Calculated properties

| Crystal | Symmetry | System | Method | Remark | ⁷³Ge isotropic HF parameter a [MHz] | Uniaxial part (A∥ − A$_{iso}$)/2 of the Ge-73 hyperfine tensor [MHz] |
|---|---|---|---|---|---|---|
| diamond-cubic Ge | - | ($\mathrm{V_{Ge}}$ + $\mathrm{P_{Ge}}$) complex, at the measured lattice, charge -2, spin 1/2, about Cs symmetry, nucleus: Ge with 4 Ge at 2.46 to 2.51 Å, 4.43 Å from the atom with the most spin, mean of 2 alike | DD-PBE0 on HSE06 geometries | probably depends on the cell's size; sensitive to the k-mesh; the isotropic part lacks core polarization | -6.54 | -0.86 |
| rutile GeO$_{2}$ | P4$_{2}$/mnm, tetragonal | ($\mathrm{Si_{Ge}}$ + $\mathrm{N_{O}}$) complex, charge 0, spin 1/2, about C2v symmetry, nucleus: Ge with 5 O at 1.88 to 1.92 Å and 1 N at 1.93 Å, 1.93 Å from the atom with the most spin, mean of 2 alike | DD-PBE0 on HSE06 geometries | the isotropic part lacks core polarization | 20.3 | 0.53 |